interstitial O in a stack of amorphous HfO2 between TiN(001) electrodes with 5.2 more O per nm², 1.8 Å from the electrode's outer plane at interface 2, 8.6×10¹³ per cm² / DFT-PBEsol (remark: one site in one model; the defect moves or rebonds away from this site; includes a wider rearrangement of the stack; not checked against measurements) / E_f(EF,electrode) relative to molecular O2: -1.44 eV